1. COS on clean monoclinic ZrO2(-111), 0.75 intact molecules per nm²: r2SCAN+rVV10 min. d(S–Zr), adsorbate S to surface Zr 2.73 Å, min. d(C–Zr), adsorbate C to surface Zr 2.69 Å, min. d(O–Zr), adsorbate O to surface Zr 2.23 Å, min. d(C–O), adsorbate C to surface O 1.32 Å, largest change in sulfur-carbon bond length on adsorption 0.153 Å, largest change in carbon-oxygen bond length on adsorption 0.104 Å